Crystal & Symmetry & Case & Theory & Remark & Result \\
\hline
(10$\bar{1}$0) Li$_{5}$Bi surface & R32, no. 155 & 7.6 Å film & DFT-PBE & - & density of states N(E) averaged over approximately E$_{F}$ ± 0.2 eV 0.343 states/eV per atom \\
Li$_{5}$TaO$_{5}$ & C2/m, no. 12 & F-on-O substitution (F$_{\mathrm{O}}$) (site 2 of 3), 10% F & DFT-HSE06 & doubtful: the k-mesh, or the interpolation on it, may be too coarse & net spin magnetisation per cell 0.000 μ_B; maximum local spin moment 0.000 μ_B \\
orthorhombic CsPbBr3 & Pnma & - & DFT (LDA) & - & calculated energy gap 2.7 eV \\
Fe$_{2}$NiSe$_{3}$ & P2$_{1}$/m, no. 11 & - & rev-vdW-DF2 & doubtful & density of states N(E) averaged over approximately E$_{F}$ ± 0.4 eV 0.847 states/eV per atom; spin polarization near the Fermi level 12.17 %; maximum local spin moment 0.999 μ_B \\